Simulation summary

Crystal & Symmetry & Method & Remark & top zone-centre optical mode [cm-1] \\
\hline
TiC2 & P6/mmm & PET-OMat-S (machine-learned potential) & doubtful: it relaxed to a cell whose proportions differ from the given one's by over 8%; without LO-TO splitting & 1245 \\